Calculated properties

We ran hybrid DFT (HSE06) on a neutral Si vacancy defect (4-fold site) in La$_2$Pt$_4$InSi$_3$ (P$\bar{4}$m2, No. 115) (30-atom supercell, elemental reference states) (remark: doubtful: it includes the strain energy of another functional's geometry) and found that its formation energy E$_f$ is 1.58 eV.
When Cu$_2$FeAlO$_4$ (P$\bar{3}$m1, No. 164) is calculated with DFT-PBEsol (remark: doubtful), the E$_f$ is -1.55 eV atom⁻¹.
When a P-on-Se substitution (3-fold site) in BiSb$_5$Se$_2$Te$_7$ (P3m1, No. 156) (1 of 6 replaced) is calculated with r2SCAN+D3(BJ) (remark: doubtful), the substitution energy is 1.20 eV.
We ran DFT (r2SCAN) on MnCu$_2$Al Heusler alloy (Fm$\bar{3}$m, No. 225) and found that its a-axis length is 5.906 angstrom. In the lab, it shows a = 5.98 Å (cF16).
When Li$_2$PtH$_6$ (Fm$\bar{3}$m, No. 225) is calculated with DFT-PBEsol, the calculated energy band gap is 2.54 eV.
When a (10$\bar{1}$0)-oriented Ti$_3$Nb$_3$GeSi$_2$ surface (P$\bar{6}$2m, No. 189) (17.7 Å thin film) is calculated with rev-vdW-DF2, the density of electronic states g(E) within roughly 0.2 eV on either side of the Fermi level is 0.729 states/eV per atom.
When FeIr2Pt (I-4m2) is calculated with DFT (r2SCAN), the a-axis length is 3.838 angstrom and the unit-cell parameter c is 7.641 angstrom.
We ran DFT (r2SCAN) on the (001) surface of B19 VPt (Pmma) (14.2 Å film) and found that its γ$_{surf}$ is 2.14 J/m2.
We ran DFT-PBEsol on Ga$_{14}$Al$_2$SiAs$_{15}$ (C2, No. 5) and found that its calculated maximum gap around the Fermi energy is 0.620 eV and its calculated energy of the lowest unoccupied state relative to the highest occupied state is 0.000 eV.
We ran rVV10 on a two-dimensional (2D) nanosheet of PdNb$_2$S$_4$Se$_2$ (C2/m, No. 12) (1L) and found that its E$_f$ is -0.76 eV atom⁻¹.
We ran DFT-PBEsol on a neutral interstitial N atom in MgRuAs (Pnma, No. 62) (24-atom supercell, elemental reference states) and found that its formation energy E$_f$ is 1.16 eV.
When Hg substituting for Al in Ga3AlN2P2 (Amm2) (1 in 4) is calculated with DFT (r2SCAN), the a-axis length is 3.550 angstrom, the b is 6.928 angstrom, the unit-cell parameter c is 10.13 angstrom, the average nearest-neighbor distance at the 2-coordinate dopant site is 2.373 angstrom and the relative variation of the volume per atom is 1.848 %.
We ran r2SCAN+D3(BJ)-ATM on a neutral Al antisite on the P site (site 2 of 4) in Ga$_5$AlP$_6$ (Pmm2, No. 25) (24-atom supercell, elemental reference states) (remark: doubtful) and found that its formation energy E$_f$ is 3.35 eV.
We ran PBEsol+DMFT on a (001)-oriented marcasite-type NiSe$_2$ surface (Pnnm, No. 58) (5.4 Å thin film) and found that its largest screened d-shell local moment in the paramagnetic phase is 0.228 μB, its max. d-shell μ$_{inst}$ is 1.090 μB and its ratio of the quasiparticle effective mass to the band mass is 1.486.
When Nb$_2$IrPdSi$_2$ (Pmc2$_1$, No. 26) is calculated with DFT (r2SCAN), the E$_f$ is -0.81 eV atom⁻¹.
We ran hybrid DFT (HSE06) on YLuO3 (R-3) and found that its calculated E$_g$ (direct) is 6.066 eV.
We ran rev-vdW-DF2 on a (010)-oriented CuAl$_2$Se$_3$I surface (Cm, No. 8) (3.9 Å thin film) and found that its electron affinity is 3.70 eV.
We ran hybrid DFT (HSE06) on the (100) surface of Ru2PtCuAl2 (Cmmm) (8.3 Å film) and found that its workfunction is 4.76 eV.
When a neutral native Se interstitial in Ge6SSeTe4 (Pm, no. 6) (calculated in a cell of 24 atoms) is calculated with PBEsol0, the calculated maximum gap around the Fermi energy is 0.672 eV and the calculated energy of the lowest unoccupied state relative to the highest occupied state is 0.672 eV.
We ran DFT (LDA) on Hf$_3$GaN$_2$ (P6$_3$/mmc, No. 194) and found that its density of electronic states g(E) within roughly 0.4 eV on either side of the Fermi level is 0.370 states/eV per atom.
We ran SCAN+rVV10 on a neutral Sn vacancy defect (site 5 of 5) in CdSn$_7$O$_8$ (Amm2, No. 38) (32-atom host supercell) and found that its calculated energy of the lowest unoccupied state relative to the highest occupied state is 0.000 eV.
When MgRuO$_4$ (I4$_1$/a, No. 88) is calculated with TASK, the total magnetic moment per atom is 0.33 Bohr magnetons per atom.
We ran r2SCAN+D3(BJ) on a Cl-on-S substitution (site 7 of 7) in Sn$_2$Pt$_2$S$_7$Se (Pm, No. 6) (1 of 14 replaced) and found that its a-axis length is 6.276 angstrom, its b is 3.625 angstrom, its unit-cell parameter c is 11.41 angstrom, its average nearest-neighbor distance at the 3-coordinate dopant site is 2.758 angstrom and its relative variation of the volume per atom is 1.755 %.
When a neutral In vacancy defect in Ba$_5$InSi$_2$ (I4/mcm, No. 140) (32-atom supercell, elemental reference states) is calculated with DFT (r2SCAN), the formation energy E$_f$ is 1.37 eV.
We ran r2SCAN+SOC on the (001) surface of PdAg2 (I4/mmm) (5.9 Å film) (remark: doubtful) and found that its workfunction is 4.23 eV.
We ran DFT (r2SCAN) on As substituting for S in HgZn3S4 (P-43m) (1 in 16) and found that its a-axis length is 5.535 angstrom, its average nearest-neighbor distance at the 4-coordinate dopant site is 2.423 angstrom and its relative variation of the volume per atom is 0.786 %.
When Ta$_2$VC$_2$ (R$\bar{3}$m, No. 166) is calculated with hybrid DFT (HSE06) (remark: doubtful: it includes the strain energy of another functional's geometry), the E$_f$ is -0.68 eV atom⁻¹.
We ran DFT (LDA) on a neutral U self-interstitial in UAl$_3$ (Pm$\bar{3}$m, No. 221) (32-atom host supercell) and found that its density of electronic states g(E) within roughly 0.4 eV on either side of the Fermi level is 1.528 states/eV per atom, its net magnetic moment of the simulation cell (spin only) is 0.011 μB and its maximum spin magnetic moment on a single atom is 1.876 μB.
When a (110)-oriented MgZr$_3$Pt$_2$PdAl$_2$ surface (Amm2, No. 38) (6.9 Å thin film) is calculated with DFT (r2SCAN), the calculated energy band gap is 0.00 eV.
We ran SG4 on a (100)-oriented TiNbMo$_4$ surface (Cmmm, No. 65) (8.9 Å thin film) and found that its density of electronic states g(E) within roughly 0.2 eV on either side of the Fermi level is 0.888 states/eV per atom.
We ran r2SCAN+D3(BJ)-ATM on a two-dimensional (2D) nanosheet of HfSn$_2$PtSe$_8$ and found that its electron affinity is 4.89 eV.
We ran PBEsol+D3 on Mg$_3$ZnCd$_2$Se$_3$Te$_3$ (Cm, No. 8) and found that its volume per atom is 28.8 A^3/atom.